First-principles data

When Au at the Σ17 (530)[001] symmetric tilt grain boundary in bcc Mo (most stable site, one solute atom per 0.87 nm²) is calculated with r²SCAN, the nearest Mo neighbor distance of the Au solute is 2.57 angstrom, the QTAIM charge of the Au solute is -1.23 e and the Voronoi atomic volume of segregated Au is 16.8 Å3.